DFT results

With r2SCAN, we obtain for Ruddlesden-Popper SrSm$_2$Al$_2$O$_7$ a principal EFG component V$_{zz}$ at the Sr site of 4.31 ×10²¹ V/m², a η$_Q$(Sr) of 0.00, a magnitude of the Sr quadrupole coupling constant of 31.8 MHz, a highest NQR transition frequency for Sr of 5.30 MHz, a principal EFG component V$_{zz}$ at the Al site of 1.61 ×10²¹ V/m² and a η$_Q$(Al) of 0.00.

With r²SCAN+U, we obtain for Cs$_2$NaCeF$_6$ elpasolite an absolute difference between majority- and minority-spin VBM energies of 4.66 eV and an absolute difference between majority- and minority-spin CBM energies of 0.70 eV.